Relaxed structures from a DFT study of Sc(N(CH3)2)3 adsorbed on Al/Sc-terminated Al3Sc(111) precovered with 5.4 C2H5 per nm²

They can include metastable forms and reference structures, such as a clean host or a free molecule. Learned potentials proposed many of the starting structures, and made any amorphous part.

A slab (Al84C28H73N3Sc29), relaxed in rev-vdW-DF2 with the first 56 atoms held:
217
Lattice="15.3199 0 0 -7.66 13.2674 0 0 0 27.5" pbc="T T F"
Sc 0 0 6
Al 7.66 0 6
Al 2.736 0.948 6
Al 10.396 0.948 6
Sc 5.471 1.895 6
Al 13.131 1.895 6
Al 0.547 2.843 6
Al 8.207 2.843 6
Al 3.283 3.791 6
Sc 10.943 3.791 6
Al -1.641 4.738 6
Al 6.019 4.738 6
Sc 1.094 5.686 6
Al 8.754 5.686 6
Al -3.83 6.634 6
Al 3.83 6.634 6
Al -1.094 7.581 6
Sc 6.566 7.581 6
Al 1.641 8.529 6
Al 9.301 8.529 6
Sc -3.283 9.477 6
Al 4.377 9.477 6
Al -0.547 10.424 6
Al 7.113 10.424 6
Al -5.471 11.372 6
Sc 2.189 11.372 6
Al -2.736 12.32 6
Al 4.924 12.32 6
Al 6.019 0.316 8.364
Al 13.678 0.316 8.364
Al 1.094 1.264 8.364
Sc 8.754 1.264 8.364
Al 3.83 2.211 8.364
Al 11.49 2.211 8.364
Sc -1.094 3.159 8.364
Al 6.566 3.159 8.364
Al 1.641 4.107 8.364
Al 9.301 4.107 8.364
Sc 4.377 5.054 8.364
Al 12.037 5.054 8.364
Al -0.547 6.002 8.364
Al 7.113 6.002 8.364
Al 2.189 6.95 8.364
Sc 9.848 6.95 8.364
Al -2.736 7.897 8.364
Al 4.924 7.897 8.364
Sc 0 8.845 8.364
Al 7.66 8.845 8.364
Al -4.924 9.793 8.364
Al 2.736 9.793 8.364
Al -2.189 10.74 8.364
Sc 5.471 10.74 8.364
Al 0.547 11.688 8.364
Al 8.207 11.688 8.364
Sc -4.377 12.636 8.364
Al 3.283 12.636 8.364
Al -0.517 1.554 10.74
Al 9.864 2.503 10.72
Al 4.957 3.456 10.709
Sc 7.69 4.37 10.684
Al 10.388 5.321 10.725
Al 2.722 5.352 10.681
Sc -2.232 6.346 10.686
Al 0.564 7.247 10.749
Sc 3.282 8.161 10.744
Al -1.652 9.146 10.705
Al 5.995 9.141 10.702
Sc -1.086 11.939 10.708
Al 6.553 12.03 10.706
Al 1.635 12.914 10.706
Al 4.381 0.6 10.838
Sc 12.039 0.638 10.837
Al 7.123 1.552 10.77
Sc 2.192 2.53 10.832
Al 12.636 3.476 10.802
Al -0.021 4.412 10.826
Al 5.477 6.284 10.772
Al 8.216 7.251 10.804
Al -4.428 8.195 10.791
Al 1.076 10.068 10.819
Sc 8.732 10.128 10.811
Al -3.821 11.013 10.76
Al 3.833 11.044 10.779
Al -5.97 12.943 10.804
Al 6.882 10.522 12.943
Al 7.592 0.056 12.986
Al 10.19 0.957 13.002
Al 3.413 3.981 12.951
Al 6.074 4.774 12.973
Al 8.809 5.646 13.047
Al -1.02 7.642 12.951
Al 4.337 9.53 12.996
Sc 11.002 3.757 13.149
Al -1.639 4.874 13.079
Al -2.731 12.23 13.112
Sc 0.059 0.008 13.174
Sc 5.474 1.946 13.214
Sc 1.15 5.727 13.162
Al 11.431 6.657 13.187
Sc 6.585 7.638 13.168
Al 1.667 8.463 13.195
Sc -3.312 9.394 13.152
Sc 2.144 11.4 13.166
Al 2.847 1.002 13.265
Al 13.192 2.012 13.294
Al 8.225 2.853 13.35
Al 3.965 6.604 13.255
Al 9.208 8.548 13.274
Al -0.549 10.377 13.336
Al -5.449 11.444 13.278
Al 0.53 2.911 13.391
Al 4.913 12.4 13.416
C 3.773 1.58 15.123
C 11.982 2.462 15.082
C 1.555 7.543 15.134
C -3.349 7.605 15.065
C 8.168 8.331 15.143
C 0.516 10.956 15.126
C -6.542 11.934 15.123
H 1.106 11.906 15.071
H 14.794 0.216 15.248
H 4.298 2.56 15.21
C 7.344 2.728 15.24
C 0.943 3.89 15.211
H 10.45 4.124 15.21
H 1.155 4.982 15.232
C 4.765 6.987 15.165
H 7.13 8.73 15.22
H -2.957 9.833 15.242
H 11.353 1.588 15.311
H 2.12 6.608 15.317
H -2.375 7.152 15.306
H 5.81 7.352 15.254
C 4.128 12.006 15.315
H 6.255 2.538 15.352
H 8.207 11.028 15.37
H 3.081 11.649 15.382
H 2.769 1.86 15.485
H 11.216 6.947 15.531
H 2.267 8.299 15.517
H 1.215 10.171 15.464
H 5.36 10.182 15.452
H 12.94 2.28 15.605
H 1.894 3.47 15.578
H 7.445 3.772 15.594
H 4.184 7.833 15.569
H 8.737 9.176 15.57
H -5.566 11.827 15.633
C 11.362 3.703 15.728
H 7.74 6.254 15.741
H -0.372 8.389 15.75
H 12.081 4.528 15.828
H 5.279 4.944 15.777
C -3.472 8.968 15.751
H 4.107 12.974 15.845
C -7.242 13.132 15.765
H 5.457 0.438 15.931
H 1.076 0.737 15.869
H 7.994 0.731 15.869
H -0.287 6.633 15.894
H -4.516 9.264 15.918
H -1.096 4.133 15.96
C 0.3 7.557 16.012
H -1.266 11.929 15.952
H -3.742 12.853 16.024
C 4.381 0.582 16.112
C 4.67 5.793 16.129
H 9.37 6.792 16.137
C 8.323 7.126 16.08
C 5.002 11.014 16.088
C 8.081 1.78 16.195
H 9.156 2.007 16.238
H 3.636 5.425 16.229
C -0.144 3.674 16.274
C -0.491 11.213 16.257
H -0.332 2.604 16.449
H 5.934 11.492 16.458
H -1 10.285 16.552
H 10.961 3.474 16.731
H -2.968 8.96 16.733
H 7.701 12.871 16.77
H 4.454 10.482 16.903
H 5.025 6.061 17.141
H 7.994 7.364 17.108
H 0.555 7.652 17.084
H 4.268 0.919 17.158
H 7.685 1.841 17.224
H 0.134 4.122 17.244
H 0.005 11.615 17.159
H 8.406 9.977 17.832
H 12.775 1.975 17.867
H 2.307 9.311 18.019
H 6.771 9.359 18.178
H 2.347 11.081 18.237
H 10.408 1.31 18.27
H 14.079 0.916 18.457
C 7.603 9.954 18.603
C 13.064 1.285 18.689
C 2.551 10.121 18.747
Sc 5.171 11.566 18.693
H -6.246 12.201 18.745
N 12.128 0.187 18.834
N 7.162 11.286 18.969
C 10.792 0.676 19.099
H 4.055 7.925 19.072
N 3.924 10.049 19.2
H 2.426 13.11 19.235
H 8.003 9.382 19.468
C 8.254 12.076 19.489
H 13.14 1.901 19.611
H 1.818 10.033 19.577
C 4.221 8.762 19.789
H -7.409 13.08 19.782
H 10.753 1.297 20.019
H 5.27 8.716 20.123
H -6.606 11.609 20.386
H 3.583 8.553 20.673

A slab (Al84C28H73N3Sc29), relaxed in rev-vdW-DF2 with the first 56 atoms held:
217
Lattice="15.3199 0 0 -7.66 13.2674 0 0 0 27.5" pbc="T T F"
Sc 0 0 6
Al 7.66 0 6
Al 2.736 0.948 6
Al 10.396 0.948 6
Sc 5.471 1.895 6
Al 13.131 1.895 6
Al 0.547 2.843 6
Al 8.207 2.843 6
Al 3.283 3.791 6
Sc 10.943 3.791 6
Al -1.641 4.738 6
Al 6.019 4.738 6
Sc 1.094 5.686 6
Al 8.754 5.686 6
Al -3.83 6.634 6
Al 3.83 6.634 6
Al -1.094 7.581 6
Sc 6.566 7.581 6
Al 1.641 8.529 6
Al 9.301 8.529 6
Sc -3.283 9.477 6
Al 4.377 9.477 6
Al -0.547 10.424 6
Al 7.113 10.424 6
Al -5.471 11.372 6
Sc 2.189 11.372 6
Al -2.736 12.32 6
Al 4.924 12.32 6
Al 6.019 0.316 8.364
Al 13.678 0.316 8.364
Al 1.094 1.264 8.364
Sc 8.754 1.264 8.364
Al 3.83 2.211 8.364
Al 11.49 2.211 8.364
Sc -1.094 3.159 8.364
Al 6.566 3.159 8.364
Al 1.641 4.107 8.364
Al 9.301 4.107 8.364
Sc 4.377 5.054 8.364
Al 12.037 5.054 8.364
Al -0.547 6.002 8.364
Al 7.113 6.002 8.364
Al 2.189 6.95 8.364
Sc 9.848 6.95 8.364
Al -2.736 7.897 8.364
Al 4.924 7.897 8.364
Sc 0 8.845 8.364
Al 7.66 8.845 8.364
Al -4.924 9.793 8.364
Al 2.736 9.793 8.364
Al -2.189 10.74 8.364
Sc 5.471 10.74 8.364
Al 0.547 11.688 8.364
Al 8.207 11.688 8.364
Sc -4.377 12.636 8.364
Al 3.283 12.636 8.364
Al -0.517 1.554 10.74
Al 9.864 2.503 10.719
Al 4.957 3.456 10.709
Sc 7.69 4.37 10.684
Al 10.388 5.321 10.725
Al 2.722 5.352 10.681
Sc -2.233 6.347 10.686
Al 0.564 7.248 10.749
Sc 3.282 8.162 10.744
Al -1.652 9.146 10.705
Al 5.995 9.141 10.702
Sc -1.086 11.939 10.708
Al 6.553 12.031 10.706
Al 1.635 12.914 10.706
Al 4.381 0.6 10.838
Sc 12.039 0.639 10.836
Al 7.123 1.553 10.77
Sc 2.193 2.53 10.832
Al 12.636 3.476 10.801
Al -0.021 4.412 10.826
Al 5.477 6.284 10.772
Al 8.216 7.251 10.804
Al -4.429 8.196 10.791
Al 1.076 10.068 10.819
Sc 8.731 10.128 10.812
Al -3.821 11.013 10.76
Al 3.833 11.044 10.779
Al -5.971 12.943 10.804
Al 6.881 10.523 12.943
Al 7.592 0.056 12.986
Al 10.189 0.958 13.001
Al 3.413 3.982 12.951
Al 6.074 4.775 12.973
Al 8.809 5.647 13.048
Al -1.02 7.643 12.951
Al 4.337 9.53 12.998
Sc 11.002 3.757 13.148
Al -1.639 4.874 13.079
Al -2.732 12.23 13.112
Sc 0.059 0.008 13.174
Sc 5.473 1.946 13.214
Sc 1.15 5.728 13.162
Al 11.43 6.657 13.186
Sc 6.584 7.639 13.169
Al 1.667 8.465 13.196
Sc -3.312 9.394 13.152
Sc 2.144 11.401 13.166
Al 2.846 1.002 13.267
Al 13.193 2.013 13.293
Al 3.964 6.605 13.255
Al 9.208 8.548 13.274
Al -0.549 10.377 13.335
Al -5.449 11.444 13.277
Al 0.53 2.912 13.392
Al 8.225 2.853 13.351
Al 4.913 12.402 13.415
C 3.772 1.583 15.123
C 11.982 2.464 15.081
C 1.555 7.545 15.135
C -3.349 7.605 15.065
C 8.167 8.332 15.143
C 0.511 10.957 15.126
C -6.544 11.931 15.121
H 1.103 11.906 15.072
H 4.302 2.56 15.21
C 7.345 2.726 15.241
C 0.943 3.893 15.21
H 10.453 4.13 15.208
H 1.148 4.987 15.231
C 4.765 6.986 15.166
H 7.129 8.731 15.22
H -2.961 9.834 15.242
H 14.803 0.225 15.25
H 11.352 1.59 15.31
H 2.119 6.609 15.318
H -2.374 7.153 15.306
H 5.811 7.35 15.254
C 4.122 12.009 15.311
H 6.256 2.535 15.353
H 8.201 11.026 15.366
H 3.076 11.649 15.378
H 2.769 1.869 15.483
H 11.217 6.945 15.53
H 2.268 8.3 15.518
H 1.208 10.171 15.467
H 5.365 10.193 15.455
H 12.939 2.28 15.604
H 1.897 3.479 15.576
H 7.445 3.769 15.596
H 4.185 7.834 15.57
H 8.736 9.177 15.57
H -5.568 11.817 15.632
C 11.363 3.705 15.728
H 7.747 6.252 15.738
H 12.084 4.528 15.832
H 5.278 4.944 15.778
H -0.372 8.391 15.752
C -3.473 8.967 15.751
H 4.096 12.979 15.84
C -7.238 13.13 15.768
H 5.449 0.438 15.941
H 1.086 0.729 15.881
H 7.991 0.728 15.869
H -0.287 6.636 15.895
H -4.518 9.261 15.919
H -1.274 11.932 15.944
H -1.095 4.127 15.963
C 0.301 7.559 16.014
H -3.752 12.856 16.027
C 4.373 0.584 16.116
C 4.669 5.793 16.13
H 9.37 6.798 16.145
C 8.322 7.128 16.081
C 4.998 11.022 16.089
C 8.081 1.777 16.195
H 9.157 2.002 16.236
H 3.635 5.424 16.227
C -0.141 3.671 16.274
C -0.5 11.217 16.253
H -0.325 2.6 16.449
H -1.01 10.29 16.548
H 5.924 11.505 16.465
H 10.959 3.475 16.729
H -2.969 8.96 16.732
H 7.7 12.864 16.77
H 4.447 10.487 16.9
H 5.021 6.06 17.142
H 7.986 7.363 17.107
H 0.556 7.653 17.086
H 4.256 0.923 17.162
H 7.687 1.84 17.225
H 0.136 4.119 17.245
H -0.007 11.621 17.155
H 8.35 9.952 17.836
H 12.807 1.989 17.852
H 2.231 9.428 17.985
H 6.708 9.356 18.185
H 2.33 11.192 18.232
H 10.43 1.383 18.285
H 14.092 0.897 18.424
C 7.548 9.94 18.609
C 13.091 1.293 18.671
C 2.497 10.217 18.728
Sc 5.141 11.588 18.691
H -6.27 12.166 18.748
N 12.129 0.22 18.832
H 3.927 7.968 19.021
N 7.125 11.278 18.975
C 10.811 0.745 19.113
N 3.865 10.092 19.186
H 2.425 13.2 19.267
H 7.942 9.362 19.473
C 8.229 12.053 19.493
H 13.199 1.909 19.59
H 1.758 10.142 19.553
C 4.118 8.786 19.753
H -7.42 13.061 19.786
H 10.8 1.374 20.028
H 5.163 8.7 20.088
H -6.636 11.58 20.389
H 3.472 8.581 20.631

A slab (Al84C28H73N3Sc29), relaxed in rev-vdW-DF2 with the first 56 atoms held:
217
Lattice="15.3199 0 0 -7.66 13.2674 0 0 0 27.5" pbc="T T F"
Sc 0 0 6
Al 7.66 0 6
Al 2.736 0.948 6
Al 10.396 0.948 6
Sc 5.471 1.895 6
Al 13.131 1.895 6
Al 0.547 2.843 6
Al 8.207 2.843 6
Al 3.283 3.791 6
Sc 10.943 3.791 6
Al -1.641 4.738 6
Al 6.019 4.738 6
Sc 1.094 5.686 6
Al 8.754 5.686 6
Al -3.83 6.634 6
Al 3.83 6.634 6
Al -1.094 7.581 6
Sc 6.566 7.581 6
Al 1.641 8.529 6
Al 9.301 8.529 6
Sc -3.283 9.477 6
Al 4.377 9.477 6
Al -0.547 10.424 6
Al 7.113 10.424 6
Al -5.471 11.372 6
Sc 2.189 11.372 6
Al -2.736 12.32 6
Al 4.924 12.32 6
Al 6.019 0.316 8.364
Al 13.678 0.316 8.364
Al 1.094 1.264 8.364
Sc 8.754 1.264 8.364
Al 3.83 2.211 8.364
Al 11.49 2.211 8.364
Sc -1.094 3.159 8.364
Al 6.566 3.159 8.364
Al 1.641 4.107 8.364
Al 9.301 4.107 8.364
Sc 4.377 5.054 8.364
Al 12.037 5.054 8.364
Al -0.547 6.002 8.364
Al 7.113 6.002 8.364
Al 2.189 6.95 8.364
Sc 9.848 6.95 8.364
Al -2.736 7.897 8.364
Al 4.924 7.897 8.364
Sc 0 8.845 8.364
Al 7.66 8.845 8.364
Al -4.924 9.793 8.364
Al 2.736 9.793 8.364
Al -2.189 10.74 8.364
Sc 5.471 10.74 8.364
Al 0.547 11.688 8.364
Al 8.207 11.688 8.364
Sc -4.377 12.636 8.364
Al 3.283 12.636 8.364
Al 4.423 0.651 10.692
Sc 12.029 0.652 10.681
Sc 7.69 4.466 10.658
Al 2.725 5.365 10.694
Al 5.491 6.334 10.671
Sc -2.215 6.358 10.688
Al 8.173 7.276 10.716
Al -4.39 8.19 10.749
Al -1.674 9.191 10.723
Sc 8.745 10.129 10.696
Al -3.808 11.028 10.709
Al -0.557 1.581 10.758
Al 7.182 1.597 10.806
Al 9.854 2.574 10.788
Al 4.92 3.494 10.762
Al 12.58 3.503 10.813
Al -0.02 4.427 10.809
Al 10.406 5.363 10.784
Al 0.57 7.279 10.752
Sc 3.291 8.196 10.779
Al 5.98 9.198 10.841
Al 3.792 11.056 10.797
Sc -1.045 12.012 10.814
Al 6.556 11.996 10.809
Al 1.658 12.934 10.754
Al -6.005 12.99 10.782
Sc 2.198 2.527 10.87
Al 1.113 10.139 10.914
Al 6.047 4.772 12.881
Al 3.927 6.466 12.933
Al -1.042 7.659 12.9
Al 9.23 8.403 12.872
Al -2.828 12.311 12.905
Al 10.248 0.966 12.958
Al -5.351 11.286 12.971
Al 4.928 12.295 13.013
Al 13.246 1.879 13.115
Al 8.21 2.922 13.075
Al -1.7 4.794 13.057
Al 2.743 0.808 13.241
Sc 5.464 1.914 13.156
Al 0.417 2.981 13.23
Al 3.424 3.825 13.206
Sc 1.124 5.726 13.182
Sc 6.589 7.55 13.176
Al 1.663 8.492 13.22
Sc -3.339 9.413 13.179
Al 7.222 10.441 13.218
Sc -7.625 13.249 13.199
Al 7.629 0.178 13.338
Al 8.791 5.638 13.341
Al 4.386 9.399 13.28
Al 11.447 6.57 13.35
Al -0.595 10.359 13.443
Sc 10.997 3.616 13.527
Sc 2.259 11.502 13.632
C -4.906 10.3 14.81
H 5.307 0.513 14.862
H 5.442 3.184 14.944
H -5.011 9.202 14.922
C 4.326 3.154 15.037
C 1.1 3.772 15.04
H 1.764 4.67 14.994
C 1.759 0.482 15.113
C 6.4 0.459 15.107
C 1.614 7.365 15.064
H 6.393 8.604 15.065
C 5.283 8.741 15.107
H -5.899 10.628 15.139
C 7.026 11.363 15.141
H -6.106 12.667 15.141
H 0.759 0.984 15.15
H 1.868 2.999 15.188
C 7.994 6.266 15.182
H 2.298 6.503 15.202
C -3.217 7.477 15.154
H -2.733 8.481 15.183
H 5.932 11.281 15.197
H 7.128 12.467 15.229
H 4.065 2.109 15.281
H -2.343 6.812 15.277
H 7.602 7.304 15.263
C 0.079 10.545 15.417
H -2.814 10.574 15.401
H -1.209 12.658 15.376
Sc 11.809 0.71 15.474
H -0.252 6.306 15.508
H 2.208 8.174 15.519
H 5.275 9.745 15.545
H 0.858 9.77 15.483
H 0.626 11.5 15.468
H 8.995 6.399 15.622
N 11.152 2.884 15.672
H 6.116 5.333 15.743
H 3.254 10.261 15.671
N 2.722 12.306 15.677
H 4.406 6.835 15.763
H -0.322 8.028 15.814
C -3.835 10.807 15.76
H -3.855 11.903 15.838
H 9.003 0.607 15.857
H 13.235 3.121 15.875
C 0.341 7.157 15.879
H 9.064 2.803 15.978
H 7.521 4.298 15.99
H 7.099 2.284 16.139
H 4.089 5.067 16.088
C 7.165 5.334 16.059
H -0.613 4.484 16.224
C 4.717 7.803 16.175
H 14.36 1.164 16.342
C 0.295 3.88 16.336
C 4.046 3.99 16.293
C 6.634 1.314 16.366
C 12.311 3.448 16.372
H 12.318 4.557 16.36
C -4.086 7.335 16.411
H 10.316 7.943 16.381
H 7.825 9.691 16.365
C 7.605 10.767 16.444
C 3.157 11.101 16.389
H 3.465 0.479 16.515
C 2.409 0.792 16.475
C 9.963 3.207 16.461
C 1.893 13.176 16.503
H 9.823 4.301 16.567
H 10.924 6.29 16.555
H 2.378 1.859 16.726
H -0.007 2.889 16.691
H 3.052 3.788 16.709
H 3.842 8.245 16.676
C -0.737 10.454 16.719
H -1.375 9.558 16.761
H -3.922 10.374 16.773
H 8.532 11.265 16.767
H 5.682 1.532 16.877
H 0.556 6.959 16.946
H 4.141 11.213 16.879
H -1.39 11.325 16.874
H 5.465 7.6 16.961
H 7.27 0.807 17.101
H 4.78 3.776 17.09
H 0.892 4.342 17.143
H 7.19 5.626 17.125
H 2.416 10.787 17.148
H 1.157 12.612 17.104
H 10.132 0.514 17.24
H 1.885 0.26 17.288
N 12.685 0.319 17.294
C 14.048 0.792 17.336
H -3.53 7.635 17.317
H 6.881 10.893 17.267
H 12.345 3.125 17.432
H 10.026 2.794 17.491
H -0.062 10.403 17.594
H 7.108 13.261 17.62
H 14.191 1.625 18.061
H 3.611 12.744 18.632
C 4.646 13.112 18.607
H 5.297 12.279 18.954
H 12.393 0.646 19.373

A slab (Al84C28H73N3Sc29), relaxed in rev-vdW-DF2 with the first 56 atoms held:
217
Lattice="15.3199 0 0 -7.66 13.2674 0 0 0 27.5" pbc="T T F"
Sc 0 0 6
Al 7.66 0 6
Al 2.736 0.948 6
Al 10.396 0.948 6
Sc 5.471 1.895 6
Al 13.131 1.895 6
Al 0.547 2.843 6
Al 8.207 2.843 6
Al 3.283 3.791 6
Sc 10.943 3.791 6
Al -1.641 4.738 6
Al 6.019 4.738 6
Sc 1.094 5.686 6
Al 8.754 5.686 6
Al -3.83 6.634 6
Al 3.83 6.634 6
Al -1.094 7.581 6
Sc 6.566 7.581 6
Al 1.641 8.529 6
Al 9.301 8.529 6
Sc -3.283 9.477 6
Al 4.377 9.477 6
Al -0.547 10.424 6
Al 7.113 10.424 6
Al -5.471 11.372 6
Sc 2.189 11.372 6
Al -2.736 12.32 6
Al 4.924 12.32 6
Al 6.019 0.316 8.364
Al 13.678 0.316 8.364
Al 1.094 1.264 8.364
Sc 8.754 1.264 8.364
Al 3.83 2.211 8.364
Al 11.49 2.211 8.364
Sc -1.094 3.159 8.364
Al 6.566 3.159 8.364
Al 1.641 4.107 8.364
Al 9.301 4.107 8.364
Sc 4.377 5.054 8.364
Al 12.037 5.054 8.364
Al -0.547 6.002 8.364
Al 7.113 6.002 8.364
Al 2.189 6.95 8.364
Sc 9.848 6.95 8.364
Al -2.736 7.897 8.364
Al 4.924 7.897 8.364
Sc 0 8.845 8.364
Al 7.66 8.845 8.364
Al -4.924 9.793 8.364
Al 2.736 9.793 8.364
Al -2.189 10.74 8.364
Sc 5.471 10.74 8.364
Al 0.547 11.688 8.364
Al 8.207 11.688 8.364
Sc -4.377 12.636 8.364
Al 3.283 12.636 8.364
Al -0.519 1.555 10.739
Al 9.865 2.503 10.72
Al 4.957 3.454 10.709
Sc 7.69 4.368 10.686
Al 10.385 5.322 10.727
Al 2.723 5.352 10.68
Sc -2.235 6.346 10.682
Al 0.566 7.249 10.743
Sc 3.287 8.162 10.742
Al -1.654 9.146 10.698
Al 5.995 9.142 10.707
Sc -1.084 11.938 10.71
Al 6.553 12.029 10.708
Al 1.637 12.915 10.708
Al 4.382 0.6 10.834
Sc 12.04 0.637 10.844
Al 7.128 1.549 10.774
Sc 2.191 2.53 10.831
Al 12.635 3.476 10.803
Al -0.022 4.414 10.823
Al 5.479 6.282 10.774
Al 8.214 7.25 10.807
Al -4.433 8.194 10.787
Al 1.083 10.07 10.811
Sc 8.73 10.128 10.815
Al -3.822 11.014 10.755
Al 3.837 11.043 10.786
Al -5.972 12.944 10.802
Al 3.41 3.979 12.949
Al -1.028 7.642 12.937
Al 7.595 0.049 12.998
Al 10.188 0.96 13.004
Al 6.074 4.77 12.976
Al 4.337 9.534 13.018
Al 6.878 10.523 12.953
Al -1.64 4.877 13.076
Al 8.806 5.649 13.055
Sc -3.32 9.394 13.141
Al -2.732 12.23 13.106
Sc 0.056 0.012 13.167
Sc 5.475 1.942 13.211
Sc 11.002 3.76 13.152
Sc 1.149 5.733 13.156
Al 3.963 6.6 13.247
Al 11.429 6.658 13.184
Sc 6.579 7.637 13.176
Al 1.67 8.47 13.17
Sc 2.147 11.405 13.165
Al 2.849 1.003 13.257
Al 13.189 2.015 13.299
Al 9.199 8.55 13.28
Al -0.548 10.362 13.317
Al -5.453 11.45 13.271
Al 0.526 2.914 13.391
Al 8.227 2.854 13.362
Al 4.909 12.381 13.444
C 3.783 1.58 15.115
C 11.984 2.485 15.095
C 1.532 7.524 15.093
C -3.363 7.632 15.055
C 8.148 8.36 15.147
C 0.467 10.892 15.148
H 1.082 11.824 15.129
C -6.528 11.959 15.123
H 14.806 0.237 15.239
H 4.311 2.559 15.202
C 0.941 3.884 15.213
H 10.472 4.169 15.208
H 1.188 4.969 15.226
C 4.749 6.97 15.163
H 7.103 8.745 15.208
H -3.033 9.879 15.193
H 11.343 1.619 15.317
C 7.359 2.715 15.258
H 2.104 6.597 15.298
H -2.39 7.186 15.314
H 5.789 7.347 15.263
C 4.123 12.048 15.345
H 6.27 2.526 15.367
H 8.225 11.055 15.381
H 3.061 11.735 15.438
H 2.779 1.867 15.473
H 11.201 6.973 15.518
H 2.232 8.288 15.48
H 1.129 10.087 15.505
H 12.937 2.293 15.623
H 1.88 3.443 15.586
H 7.463 3.756 15.619
H 4.156 7.808 15.568
H -0.449 8.31 15.606
H 8.7 9.217 15.571
H -5.547 11.859 15.626
C 11.37 3.732 15.737
H 7.776 6.271 15.748
C -3.507 9 15.724
H 1.089 0.771 15.843
H 5.276 4.93 15.771
H 4.873 10.048 15.842
H 4.138 13.052 15.804
C -7.227 13.163 15.755
H 8.001 0.711 15.872
H 12.097 4.548 15.852
H -0.281 6.582 15.894
C 0.262 7.538 15.949
H -4.556 9.27 15.906
H -1.38 11.842 15.887
H 5.463 0.456 15.959
H -1.095 4.176 15.952
H -3.731 12.855 16.022
C 4.382 0.589 16.117
C 4.654 5.771 16.119
C 8.31 7.169 16.102
C 8.092 1.757 16.208
H 3.623 5.391 16.204
H 9.366 6.877 16.207
C 4.964 11.088 16.198
C -0.587 11.16 16.229
H 6.035 11.34 16.156
H 9.169 1.979 16.255
C -0.152 3.709 16.277
H -0.357 2.645 16.475
H -1.113 10.221 16.496
H 10.95 3.503 16.732
H -2.981 9.028 16.695
H 7.716 12.923 16.764
H 0.496 7.739 17.009
H 4.993 6.037 17.136
H 7.929 7.404 17.112
H -0.144 11.658 17.126
H 4.246 0.928 17.16
H 7.694 1.813 17.236
H 0.132 4.173 17.239
H 4.66 11.104 17.258
H 2.891 9.299 17.613
H -2.926 7.231 18.143
H 2.096 10.824 18.085
H -1.189 7.245 18.537
C 2.396 9.825 18.46
H 2.096 7.155 18.646
H -4.308 9.226 18.742
Sc -0.474 10.107 18.806
H 6.377 0.497 18.925
C -2.176 7.599 18.879
H -2.339 12.335 18.855
N -2.2 9.046 19.01
N 1.259 9.088 18.971
H 3.18 9.996 19.231
C 1.645 7.782 19.45
C -3.501 9.494 19.461
C -1.548 12.823 19.455
H -3.523 10.587 19.592
N -0.405 11.952 19.619
H 8.683 0.256 19.795
H -2.401 7.09 19.84
H 0.776 7.237 19.851
H 2.401 7.845 20.26
C 0.674 12.609 20.324
H -3.783 9.037 20.433
H 1.535 11.933 20.436
H -2.007 13.115 20.423
H 0.369 12.929 21.343
